With HSE06 on r2SCAN geometries, we obtain for β-phase Ga2O3 (C2/m) at a doping level of 3.2×10²¹ cm⁻³ (Ti substituting for 8.33% of the Ga atoms) (dopants: neutral and periodic, site neighbors: 6 O, lattice: undoped r2SCAN, SOC: off) (remark: not checked against measurements; one dopant per cell can't show mixed charge states) a host-band free-carrier density normalised to the dopant density of 0.00. With LAK on r2SCAN geometries, we obtain for cubic SiC (3C, F-43m) doped with 7.6×10²⁰ cm⁻³ In (1.56% of the C sites) (without spin-orbit coupling, periodic arrangement of neutral dopant atoms, undoped bulk r2SCAN cell dimensions) (remark: not checked against measurements; one dopant per cell can't show mixed charge states) a host-band free-carrier density normalised to the dopant density of 0.00. Calculations on a 3C-SiC crystal (F-43m) with 1.5×10²¹ tin atoms per cubic centimeter incorporated on 3.12% of its silicon sites (without spin-orbit coupling, periodic arrangement of neutral dopant atoms, undoped bulk r2SCAN cell dimensions) with TASK on r2SCAN geometries (remark: not checked against measurements) yield a host-band free-carrier density normalised to the dopant density of 0.00. Calculations on heavily doped Si (Fd-3m) with C substituting for 1.56% of the host atoms (7.7×10²⁰ cm⁻³) (without spin-orbit coupling, periodic arrangement of neutral dopant atoms, undoped bulk r2SCAN cell dimensions) with TASK on r2SCAN geometries (remark: not checked against measurements) yield a host-band free-carrier density normalised to the dopant density of 0.00.